Computed values

formula & symmetry & system & functional & remark & result \\
\hline
Ta₈Cr & I4/mmm & - & r2SCAN & - & calculated band gap 0.00 eV \\
hexagonal lithium peroxide & - & arsenic incorporated on the oxygen sublattice, 25% As & mBEEF & doubtful & net spin moment of the cell 0.069 μB; largest spin moment on one atom 0.030 μB \\
FePbO₃ & R-3 & - & r2SCAN+rVV10 & - & volume 14.3 Å³ per atom \\
IrCuIn4 & P4/mmm & neutral Ir vacancy, 24-atom cell & PBEsol & - & density of states within about 0.4 eV of the Fermi level 0.441 states/eV per atom \\